## substrate-free HfO$_2$ film 8 cation layers thick, cut parallel to the (001) plane of the tetragonal P42/nmc crystal, 2 O removed from each face of the 25 Å² slab cell with 2 F added for each one, indexed using cell edges of 3.6, 3.6 and 5.2 Å
r²SCAN+rVV10 results
remark: not checked against measurements; it may have no barrier to the lower form; only metastable
⟨M–O⟩ bond length of 2-coordinated surface O atoms: 1.93 Å
mean Bader charge q$_B$ of μ_2-O at the surface: -1.16 e

## freestanding (001)-oriented antipolar Pbca Hf$_{0.5}$Zr$_{0.5}$O$_2$ thin film with a thickness of 6 cation layers, indexed with a = 10.0 Å, b = 5.2 Å, c = 5.1 Å, alternating Hf/Zr planes, +3% in-plane biaxial strain, unpassivated
r²SCAN+rVV10 results
remark: not checked against measurements; it may have no barrier to the lower form; only metastable
mean bond length of oxygen with 2 cation neighbours on the face of lower vacuum level E$_{vac}$: 1.97 Å
mean Bader charge on O atoms coordinated by 2 cations on the lower-vacuum-level face: -1.22 e
mean bond length of oxygen with 3 cation neighbours on the face of lower vacuum level E$_{vac}$: 2.13 Å
mean Bader charge on O atoms coordinated by 3 cations on the lower-vacuum-level face: -1.33 e
mean bond length of oxygen with 4 cation neighbours on the face of lower vacuum level E$_{vac}$: 2.27 Å
mean Bader charge on O atoms coordinated by 4 cations on the lower-vacuum-level face: -1.39 e